r2SCAN meta-GGA gives Mg3Zn3Se5Te (P3m1) an average volume per atom of 25.5 Å³ per atom.
HSE06 hybrid DFT gives thortveitite-type Sc2Ge2O7 (C2/m) (under biaxial strain of +3% in the (100) plane, other dimensions fixed) a calculated band gap of 5.84 eV.
CAM-B3LYP+SOC predicts that K2InCl5 (C2) (same cell size and shape as K2InBr5) has a calculated direct gap E_g,dir of 7.925 eV.
HSE06 hybrid DFT gives LaO2 (P-1) a calculated band gap of 0.00 eV.
rVV10 gives NbCdI4 (C2/m) a DOS within ~0.2 eV of E_F of 0.749 states/eV per atom, a G_VRH of 11.08 GPa, a VRH-averaged elastic modulus E of 28.22 GPa and a Poisson's ratio (Voigt–Reuss–Hill average) of 0.273.
DFT-LDA gives Y2AlSi2 (Immm) a min. optical phonon freq. at Γ (imag. as negative) of 145.0 cm^-1.
DFT (PBEsol) predicts that TiRuCN (R-3m) has a DOS within ~0.2 eV of E_F of 0.813 states/eV per atom.
DFT-LDA gives TiAg3 (I4/mmm) a DOS within ~0.4 eV of E_F of 0.967 states/eV per atom, a near-E_F spin polarization of 7.75 % and a maximum local spin moment of 0.244 μ_B.